HSE06@PBE predicts that a sheet of SnBiSbTe4 (+2% uniaxial strain in its plane, at right angles to a shortest lattice vector) has an ionisation energy of 5.28 eV.
vdW-DF-cx predicts that a two-dimensional (2D) nanosheet of Y₂S₃ (yttrium(III) sulfide) (with the lattice vectors of Y₂Se₃) has an ionisation energy of 7.00 eV.
PBEsol predicts that a two-dimensional (2D) nanosheet of GeSb₂SeTe₃ (-1.5% in-plane biaxial strain) (remark: doubtful) has an ionisation energy of 4.84 eV.
HSE06@PBE predicts that a sheet of RbNbCl6 has an ionisation energy of 8.57 eV.
r2SCAN predicts that a two-dimensional (2D) nanosheet of CrSBr (chromium sulfide bromide) (uniaxial ΔL/L0 = +2.4% along the in-plane direction orthogonal to a shortest lattice vector) has an ionisation energy of 6.66 eV.
r2SCAN+rVV10 gives a two-dimensional (2D) nanosheet of Ga₃Te₂Se (+4.5% in-plane biaxial strain) (remark: doubtful) an ionisation energy of 5.51 eV.
PBEsol gives a two-dimensional (2D) nanosheet of Zr₃Se₅S an ionisation energy of 5.73 eV.
MS2 gives a sheet of GeSb2Te4 (+1.5% biaxial strain in its plane) (remark: doubtful) an ionisation energy of 5.25 eV.
PBE predicts that a two-dimensional (2D) nanosheet of HfSSe has an ionisation energy of 5.81 eV.
PBE predicts that a two-dimensional (2D) nanosheet of Hf₃S₅Te (remark: doubtful) has an ionisation energy of 5.10 eV.
PBEsol gives a two-dimensional (2D) nanosheet of SbOBr (antimony oxybromide) an ionisation energy of 6.38 eV.
PBEsol predicts that a two-dimensional (2D) nanosheet of Pt₃SSe₅ (remark: doubtful) has an ionisation energy of 5.88 eV.
PBE+D3(BJ) predicts that a two-dimensional (2D) nanosheet of SnSSe (+3% in-plane biaxial strain) has an ionisation energy of 6.35 eV.
HSEsol predicts that a sheet of InTe has an ionisation energy of 5.97 eV.
revPBE+D3(BJ) gives a two-dimensional (2D) nanosheet of AgP₂BiSe₆ (remark: doubtful) an ionisation energy of 5.57 eV.
rSCAN gives a two-dimensional (2D) nanosheet of MoSeTe (+0.75% in-plane biaxial strain) (remark: doubtful) an ionisation energy of 5.17 eV.
r2SCAN gives a two-dimensional (2D) nanosheet of TiSnS₄ (titanium tin sulfide) an ionisation energy of 6.64 eV.
PBE predicts that a two-dimensional (2D) nanosheet of ordered BiSbSe₀.₅TeS₁.₅ has an ionisation energy of 5.36 eV.
HSE06 predicts that a two-dimensional (2D) nanosheet of CrOBr (chromium oxybromide) has an ionisation energy of 6.95 eV.
r2SCAN gives a sheet of GeSc2Se2Te2 (remark: doubtful) an ionisation energy of 4.92 eV.
PBE predicts that a two-dimensional (2D) nanosheet of ordered PbS₀.₅Se₀.₅ (remark: doubtful) has an ionisation energy of 4.32 eV.
PBE predicts that a two-dimensional (2D) nanosheet of WSSe (-1.2% in-plane biaxial strain) (remark: doubtful) has an ionisation energy of 5.63 eV.
HSE06 predicts that a two-dimensional (2D) nanosheet of ordered In₀.₇₅Ga₀.₂₅Te₀.₅Se₀.₅ (uniaxial ΔL/L0 = +1% along the in-plane direction orthogonal to a shortest lattice vector) (remark: doubtful) has an ionisation energy of 6.08 eV.
HSE06 predicts that a two-dimensional (2D) nanosheet of BiSbSe₃ (remark: doubtful) has an ionisation energy of 6.17 eV.
PBE0@PBE predicts that a two-dimensional (2D) nanosheet of ordered W₀.₅Mo₀.₅Se₂ (with the lattice vectors of WMoS₄) has an ionisation energy of 5.63 eV.
PBE predicts that a sheet of Pt2ZrTiS8 has an ionisation energy of 6.02 eV.
HSEsol predicts that a two-dimensional (2D) nanosheet of ordered In₀.₅Ga₀.₅S (remark: doubtful) has an ionisation energy of 6.77 eV.
HSE06@PBE predicts that a sheet of ZrSSe (remark: doubtful) has an ionisation energy of 6.35 eV.
HSE06@PBE gives a two-dimensional (2D) nanosheet of Sb₃GaSe₄Te₂ (remark: doubtful: the k-points may have missed a band edge, or a crossing of bands) an ionisation energy of 5.42 eV.
r2SCAN gives a two-dimensional (2D) nanosheet of GeP (germanium phosphide) an ionisation energy of 5.91 eV.
PBE0@PBE predicts that a two-dimensional (2D) nanosheet of ordered WSe₁.₅Te₀.₅ (remark: doubtful) has an ionisation energy of 5.70 eV.
LDA gives a two-dimensional (2D) nanosheet of InGaSe₃ (indium gallium selenide) (remark: doubtful) an ionisation energy of 6.22 eV.